Calculated properties

formula	case	theory	remark	result
α-cristobalite SiO2(101) with 4.9 single silanols per nm²	reaction O-H* + GeCl4 + NMe3 → O-GeCl3* + NMe3·HCl (first ligand exchange), 1.63 nm² cell	r²SCAN+rVV10	-	d_Ge–O (newly formed bond, final state) 1.73 angstrom
Ge(111), with one H on each top Ge atom	etch step (*Ge)3Ge(NH2) + H2O(g) → (*Ge)2Ge(NH2)(OH) + *GeH (H2O breaking the Ge-Ge back bond), 1.25 nm² cell	r²SCAN+rVV10	-	bond length d_Ge–O in the product for the bond formed in the reaction 1.81 angstrom; bond length d_Ge–H in the product for the bond formed in the reaction 1.54 angstrom
Si0.5Ge0.5(100)-(2×1), with one H on each dimer atom	etch step (*Si)2(*SiH)Ge(OH) + H2O(g) + H2O(g) → (*Si)2Ge(OH)2 + *SiH2 + H2O(g) (H2O breaking the Ge-Si dimer bond, with a second H2O as the proton's relay), at the Ge that starts bonded to O at 1.81, Si at 2.40, Si at 2.41 and Si at 2.46 Å, whose 2.46 Å bond breaks, 1.22 nm² cell	r²SCAN+rVV10	one random arrangement of the alloy	bond length d_Ge–O in the product for the bond formed in the reaction 1.80 angstrom; bond length d_Si–H in the product for the bond formed in the reaction 1.48 angstrom